Mg$_4$Co$_2$Pd$_5$Sb$_4$ [P-42m]
functional: r2SCAN
magnetic moment: 0.00 μB/atom